compound, case, functional, remark, energy to detach one atom as an isolated adatom [eV]
Ru_5 cluster on α-cristobalite SiO2(101) (4.9 NH2/nm²), "most stable structure located, not reacted with the substrate", GGA-PBEsol, "the same calculation in r2SCAN+rVV10 missed its lab check; may include a change of the surface itself; an atom lies within the surface; includes a change of depth between the clusters; rests on an intact structure that is metastable against reacting with the surface; the surface is metastable, as it has a lower form", 3.65